Compound & System & Theory & Remark & Result \\
\hline
180°-twisted heterobilayer of PtSe$_{2}$ atop HfSe$_{2}$ with the stacking sequence AbC BaC & sites labeled bottom to top, uppercase for anions and lowercase for cations, strained to the same lattice parameter & rev-vdW-DF2 with spin-orbit coupling & not checked against measurements & valence band maximum relative to the vacuum above (at Γ) -5.618 eV; share of the valence band maximum on layer 1 from the bottom 78 %; share of the valence band maximum on layer 2 from the bottom 22 %; conduction band minimum relative to the vacuum above (at M) -5.378 eV; share of the conduction band minimum on layer 1 from the bottom 99 %; share of the conduction band minimum on layer 2 from the bottom 1 % \\
amorphous HfO$_{2}$ layer between (001)-oriented TiN electrodes & O atom (bonded to 2 Hf at 2.00 Å and 1 Ti at 2.04 Å; 2.9 Å from the defect's centre; 2.0 Å into the amorphous HfO2 from the electrode's outer plane) at O on N's site (in the electrode's outer plane) in a stack & r2SCAN ΔSCF & atoms' shifts narrowly missed their lab check; one small model of the interface; the stack has a lower, rebuilt form; the oxide's binding energies are probably too high & core-level O 1s binding energy (from the Fermi level, calibrated to one measured line) 530.97 eV \\
hydroxyl-covered monoclinic ZrO$_{2}$($\bar{1}$11) with a bridging OH density of 4.5 × 10¹⁴ cm⁻² & C atom (in C12H33HfN4; bonded to 3 H and N; one of 4 alike) of reacted Hf(NEtMe)4 (turned into C12H33HfN4 (with H from the slab, on O and Zr)), areal coverage of 0.75 per square nanometer & HSE06 ΔSCF on r2SCAN+rVV10 geometries & not checked against measurements; other products may be lower & core-level C 1s binding-energy shift (relative to C bonded to 3 H and N in gaseous Hf(NEtMe)4) -0.54 eV \\
gaseous SiCl3(SH)⁻ & doublet, anion of: trichloro(sulfanyl)silane & ωB97X-D3(BJ) & - & largest Cl-Si-S angle 108 degrees \\
gas-phase dissociation MoCpMe(CO)⁺ → MoMe(CO) + Cp⁺ & - & ωB97M-V//ωB97X-D3(BJ) & not checked against measurements & dissociation energy at 0 K 6.00 eV \\
the gas-phase reaction GaCl(OH)2 → Ga(OH)2 + Cl & - & a collision-limit estimate on PBE0-D3(BJ) & not checked against measurements & log10 of an upper bound on the high-pressure rate constant in s⁻¹ (200 °C) -28.5; log10 of an upper bound on the high-pressure rate constant in s⁻¹ (300 °C) -20.6; log10 of an upper bound on the high-pressure rate constant in s⁻¹ (400 °C) -15.1 \\
interstitial O in amorphous In-Ga oxide (In:Ga = 2:1) & at a site where it rests at charge 0 as a peroxide ion, with O bonded to In at 2.26 Å, In at 2.35 Å, and O bonded to Ga at 1.93 Å, In at 2.21 Å, In at 2.40 Å & DFT (r2SCAN) & a learned potential made the glass; not checked against measurements, and a related check on crystals missed; one site in one model; includes a lasting rearrangement of the glass & transition level above valence band (0/-2) 0.54 eV \\
gaseous pyrimidine & - & ωB97X-D3(BJ) & - & least positive Hirshfeld charge on one CH group 0.00 e; most positive Hirshfeld charge on one CH group 0.17 e; Hirshfeld charge on each N atom -0.20 e \\
solid Hf(C5H4SiMe3)(C7H7) (C5H4SiMe3 has SMILES C[Si](C)(C)c1cc[cH-]c1, C7H7 has SMILES C1=CC=C[CH-]C=C1) & molecular crystal, space group P21/c, 4 formula units per primitive cell, hypothetical packing copied from the Zr analogue & r2SCAN-D4//rev-vdW-DF2 & the same calculation in rev-vdW-DF2 missed its lab check on differences between like compounds & static sublimation energy (no vibrations) 103.3 kJ/mol; sublimation enthalpy at 298 K 97.7 kJ/mol; D4 dispersion part of the static sublimation energy 65.3 kJ/mol \\
polar orthorhombic (Pca21) HfO$_{2}$ with Ba on 3.12% of the cation sites and compensating vacancies on 1.56% of the O sites & relaxed lattice parameters and positions (zero stress), one Hf$_{31}$BaO$_{63}$ SQS, no configurational averaging & DFT-PBEsol & - & mean static permittivity (at fixed strain) 22.6; static permittivity along the long axis a (at fixed strain) 20.5; static permittivity along b (at fixed strain) 24.2; static permittivity along the polar axis c (at fixed strain) 23.2 \\
3C polytype of SiC (F-43m) with boron substituting for 3.12% of the carbon at a dopant density of 1.5×10²¹ cm⁻³ & periodic charge-neutral doping, pristine r2SCAN lattice constants, SOC not included & DFT (r2SCAN) & not checked against measurements; one dopant per cell can't show mixed charge states & number of free holes per dopant 1 \\
gas-phase reaction MgBr2 + NH3 → MgBr(NH2) + HBr & - & ωB97M(2)//PBE0-D3(BJ) & not checked against measurements & reaction enthalpy at 298 K 139.8 kJ/mol \\